When NiAl3Ge3 [P-3m1] is calculated with PBEsol, the V/N is 18.5 Å³ per atom.

When CdTiRbAs2 [P-4m2, No. 115] is calculated with r2SCAN, the V/N is 32.2 Å³ per atom.

We ran r2SCAN on LaBaO2 [C2/m, No. 12] and found that its V/N is 23.2 Å³ per atom.

We ran r2SCAN+U on Y4Co3TiO14 [R-3m] and found that its V/N is 11.0 Å³ per atom.